Task: estimate the DD-RSH-CAM with spin-orbit coupling result for orthorhombic VMg$_{2}$BiO$_{6}$ (Pnma).
Answer: theoretical excess of the least direct gap over the band gap by DD-RSH-CAM 0.00 eV

Q: What does DD-RSH-CAM with spin-orbit coupling give for rhombohedral ZrMgO$_{3}$ (R-3)?
A: The theoretical excess of the least direct gap over the band gap by DD-RSH-CAM is 0.03 eV.